With PET-MAD-S 1.6 (machine-learned potential), we obtain for tetragonal NbAuAl in I4mm a G_Hill of 52.62 GPa, an isotropic Young's modulus in the Voigt–Reuss–Hill (VRH) scheme of 141.0 GPa, an elastic stiffness c11 of 238.9 GPa, an elastic stiffness c12 of 95.56 GPa, an elastic stiffness c13 of 122.4 GPa and an elastic stiffness c33 of 169.0 GPa.
Calculations on Sn substituting for Sb (site 2 of 2) in a sheet of Bi3InSb2Te9 (1 in 4) with DFT-LDA yield a calculated max. energy gap near EF of 0.457 eV and a calculated ε(lowest unoccupied) − ε(highest occupied) of 0.000 eV.